First-principles data

At the r2SCAN level, Ti3W2Si3O [P63/mcm] shows a bulk modulus B of 222 GPa.
According to r2SCAN, NiCuZn2 [P4/mmm] has a bulk modulus B of 149 GPa.